Simulation summary

With unimolecular rate theory on r2SCAN-D4//PBE0-D3(BJ), we obtain for gaseous Ir(EtCp)(CO)2 (N2 bath gas at 100 Pa, reactant at 10 Pa) (remark: the same calculation in ωB97M-V missed its lab check on main-group rates; the fastest channel needs a change of spin, so may be far slower; a ground state's spin is unsure) a log10(k_max / s⁻¹) for total one-step unimolecular decomposition at 100 °C, with k_max an upper bound of -22.8, a log10(k_max / s⁻¹) for total one-step unimolecular decomposition at 200 °C, with k_max an upper bound of -14.0, a log10(k_max / s⁻¹) for total one-step unimolecular decomposition at 300 °C, with k_max an upper bound of -8.2, a log10(k_max / s⁻¹) for total one-step unimolecular decomposition at 400 °C, with k_max an upper bound of -4.2 and a lower-limit temperature for total one-step unimolecular decomposition at 0.01 s⁻¹ of 475 °C.

With unimolecular rate theory on CCSD(T)//PBE0-D3(BJ), we obtain for gaseous [CH3][N]1[SiH]2[N]([CH3])[C]12[CH3] (N2 bath gas at 100 Pa, reactant at 10 Pa) (remark: the same calculation in ωB97M-V missed its lab check on main-group rates; faster routes may be missing) a log10(k_max / s⁻¹) for total one-step unimolecular decomposition at 100 °C, with k_max an upper bound of -19.9, a log10(k_max / s⁻¹) for total one-step unimolecular decomposition at 200 °C, with k_max an upper bound of -11.8, a log10(k_max / s⁻¹) for total one-step unimolecular decomposition at 300 °C, with k_max an upper bound of -6.5, a log10(k_max / s⁻¹) for total one-step unimolecular decomposition at 400 °C, with k_max an upper bound of -2.7 and a lower-limit temperature for total one-step unimolecular decomposition at 0.01 s⁻¹ of 425 °C.

With unimolecular rate theory on ωB97M-V//PBE0-D3(BJ), we obtain for gaseous PF3 (N2 bath gas at 100 Pa, reactant at 10 Pa) (remark: this method missed its lab check on main-group rates) a log10(k_max / s⁻¹) for total one-step unimolecular decomposition at 100 °C, with k_max an upper bound of -62.5, a log10(k_max / s⁻¹) for total one-step unimolecular decomposition at 200 °C, with k_max an upper bound of -46.6, a log10(k_max / s⁻¹) for total one-step unimolecular decomposition at 300 °C, with k_max an upper bound of -36.2 and a log10(k_max / s⁻¹) for total one-step unimolecular decomposition at 400 °C, with k_max an upper bound of -29.0.

With unimolecular rate theory on ωB97M(2)//PBE0-D3(BJ), we obtain for gaseous NbF3 (N2 bath gas at 100 Pa, reactant at 10 Pa) (remark: the same calculation in ωB97M-V missed its lab check on main-group rates; a ground state's spin is unsure) a log10(k_max / s⁻¹) for total one-step unimolecular decomposition at 100 °C, with k_max an upper bound of -61.7, a log10(k_max / s⁻¹) for total one-step unimolecular decomposition at 200 °C, with k_max an upper bound of -45.9, a log10(k_max / s⁻¹) for total one-step unimolecular decomposition at 300 °C, with k_max an upper bound of -35.6 and a log10(k_max / s⁻¹) for total one-step unimolecular decomposition at 400 °C, with k_max an upper bound of -28.5.

Calculations on gaseous IrH(CO)4 (10 Pa in 100 Pa of N2) with unimolecular rate theory on r2SCAN-D4//PBE0-D3(BJ) (remark: the same calculation in ωB97M-V missed its lab check on main-group rates) yield a log10(k_max / s⁻¹) for total one-step unimolecular decomposition at 100 °C, with k_max an upper bound of -0.3, a log10(k_max / s⁻¹) for total one-step unimolecular decomposition at 200 °C, with k_max an upper bound of 2.6, a log10(k_max / s⁻¹) for total one-step unimolecular decomposition at 300 °C, with k_max an upper bound of 4.2, a log10(k_max / s⁻¹) for total one-step unimolecular decomposition at 400 °C, with k_max an upper bound of 5.2 and a lower-limit temperature for total one-step unimolecular decomposition at 0.01 s⁻¹ of 60 °C.

Calculations on gaseous MoO2Br2 (N2 bath gas at 100 Pa, reactant at 10 Pa) with unimolecular rate theory on r2SCAN-D4//PBE0-D3(BJ) (remark: the same calculation in ωB97M-V missed its lab check on main-group rates) yield a log10(k_max / s⁻¹) for total one-step unimolecular decomposition at 100 °C, with k_max an upper bound of -34.6, a log10(k_max / s⁻¹) for total one-step unimolecular decomposition at 200 °C, with k_max an upper bound of -24.1, a log10(k_max / s⁻¹) for total one-step unimolecular decomposition at 300 °C, with k_max an upper bound of -17.5 and a log10(k_max / s⁻¹) for total one-step unimolecular decomposition at 400 °C, with k_max an upper bound of -12.9.

Calculations on gaseous MoOF2 (N2 bath gas at 100 Pa, reactant at 10 Pa) with unimolecular rate theory on ωB97M-V//PBE0-D3(BJ) (remark: this method missed its lab check on main-group rates) yield a log10(k_max / s⁻¹) for total one-step unimolecular decomposition at 100 °C, with k_max an upper bound of -61.2, a log10(k_max / s⁻¹) for total one-step unimolecular decomposition at 200 °C, with k_max an upper bound of -45.5, a log10(k_max / s⁻¹) for total one-step unimolecular decomposition at 300 °C, with k_max an upper bound of -35.3 and a log10(k_max / s⁻¹) for total one-step unimolecular decomposition at 400 °C, with k_max an upper bound of -28.2.

Calculations on gaseous H2 (N2 bath gas at 100 Pa, reactant at 10 Pa) with unimolecular rate theory on CCSD(T)//PBE0-D3(BJ) (remark: the same calculation in ωB97M-V missed its lab check on main-group rates) yield a log10(k_max / s⁻¹) for total one-step unimolecular decomposition at 100 °C, with k_max an upper bound of -52.9, a log10(k_max / s⁻¹) for total one-step unimolecular decomposition at 200 °C, with k_max an upper bound of -40.2, a log10(k_max / s⁻¹) for total one-step unimolecular decomposition at 300 °C, with k_max an upper bound of -31.9 and a log10(k_max / s⁻¹) for total one-step unimolecular decomposition at 400 °C, with k_max an upper bound of -26.1.